1. Ir_3/Cl:Si(100)-(2×1), each dimer atom singly Cl-capped, lowest energy found, reactions with the surface allowed: PBEsol (remark: the same calculation in r2SCAN+rVV10 missed its lab check; an atom lies within the surface; may include a change of the surface itself; includes the cost of raising sunken adatoms to the surface; it reacts with the surface, and a lower structure may well be missing) average adatom–adatom binding energy per atom of the cluster, isolated-adatom reference (positive = attractive) 0.24 eV
2. non-crystalline HfO2 carrying 6.7 OH per nm² of surface, Cl atom (bonded to Mo; one of 2 alike) of intact adsorbed MoOCl4, at a coverage of 0.84/nm²: PBEsol ΔSCF on r²SCAN+rVV10 geometries (remark: not checked against measurements; one small patch, and a learned potential made the glass; at best metastable, as a reacted form is lower; a bond of the surface opens; less sure, as electrons probably drifted into a level that the hole pulls down) Cl 2p3/2 XPS chemical shift referenced to the Cl atom bonded to Mo in the free MoOCl4 molecule -2.55 eV
3. bare AlN(10-10) surface, C atom (in CF; bonded to F, and to N and Al of the surface) of reacted CF2 (split into CF (on Al and N) and F (on Al)), at a coverage of 1.08/nm²: PBEsol ΔSCF on r²SCAN+rVV10 geometries (remark: its lab check passed, but had no case like this; other products may be lower; less sure, as electrons probably drifted into a level that the hole pulls down) C 1s binding energy (referenced to the vacuum level of the adsorbate-free surface, calibrated to one measured line) 291.86 eV
4. LaScO3 crystallized in a perovskite lattice, P21/c film in (111) orientation, strained -2% along both in-plane directions, a ≤ b ≤ c in the pseudocubic basis: PBEsol on r²SCAN+rVV10 geometries (remark: not checked against measurements) average Born effective charge of La along the a axis 3.99 e, mean Born effective charge Z*bb of La 4.34 e, avg. La Born effective charge (BEC, cc component) 4.34 e, average Born effective charge of Sc along the a axis 4.08 e, mean Born effective charge Z*bb of Sc 4.05 e, avg. Sc Born effective charge (BEC, cc component) 4.05 e